First-principles data

Within DFT (r2SCAN), TlAlF4 (space group I4/mcm) is found to have a mass density of 6.19 g/cc, an energy relative to competing phases of -22 meV/atom and an atomisation energy per atom of 4.79 eV per atom. Measurements on TlAlF4 (tetragonal, P4/mmm) find a density of 6.09 g/cm³.